Task: estimate the ωB97M-V/SMD//B3LYP-D4 with no outer waters result for [Ag(HSO4)(H2O)3] (solvent: water) (roughly tetrahedral, singlet, ligand bound by 1 sulfuryl O, protonated at sulfuryl O; ligand, in any protonation state: sulfate).
Answer: Ag charge in Knizia's intrinsic atomic orbital scheme 0.77 e, intrinsic atomic orbital charge on the hydrogen sulfate ligand -0.98 e, ⟨q_IAO⟩ of the H₂O ligands 0.07 e and highest IAO charge on any H atom 0.433 e

Q: What does ωB97M-V/SMD//B3LYP-D4 with no outer waters give for aqueous [Ag(C2H7NO)(H2O)]⁺ (distorted T-shaped, singlet, ligand bound by 1 alcohol OH and 1 amine N, protonated at coordinated alcohol O; ligand, in any protonation state: ethanolamine)?
A: The Ag charge in Knizia's intrinsic atomic orbital scheme is 0.71 e, the intrinsic atomic orbital charge on the ethanolamine ligand is 0.19 e, the sum of IAO atomic charges over the coordinated water molecule is 0.10 e and the highest IAO charge on any H atom is 0.437 e.

Q: What does ωB97M-V/SMD//B3LYP-D4 with no outer waters give for the aqueous [Ag(CN)3]²⁻ ion (trigonal planar, singlet, ligand bound by 3 C; ligand, in any protonation state: cyanide)?
A: The Ag charge in Knizia's intrinsic atomic orbital scheme is 0.62 e and the ⟨q_IAO(CN)⟩ per ligand is -0.87 e.

Q: What does ωB97M-V/SMD//B3LYP-D4 with no outer waters give for [Ag(C3H4N2)(OH)] (solvent: water) (linear, singlet, ligand bound by 1 ring N, protonated at ring N; ligand, in any protonation state: imidazole)?
A: The Ag charge in Knizia's intrinsic atomic orbital scheme is 0.64 e, the intrinsic atomic orbital charge on the imidazole ligand is 0.17 e, the net charge of the coordinated OH group in the intrinsic atomic orbital basis is -0.81 e and the highest IAO charge on any H atom is 0.375 e.